{"formula": "Al/Au(111) (single adatom, B step, triangular microfacet)", "xc": "DFT (PBEsol)", "remark": "the adatom is metastable, as it's lower once it enters or rearranges the surface", "relative energy of the lower-edge step site (terrace = 0) [eV]": -0.760}